DFT results

DFT-PBEsol predicts that an ultrathin sheet of Cl1 Hg1 Te1 has an electron affinity of 4.1 eV.

DFT-r2SCAN gives Bi incorporated on the Mg sublattice in cubic F6 Mg1 Ti1 (Fm-3m) (1-in-4 replacement) a net μ_spin per cell of 1 μ_B and a largest atomic spin magnetic moment of 0.269 μ_B.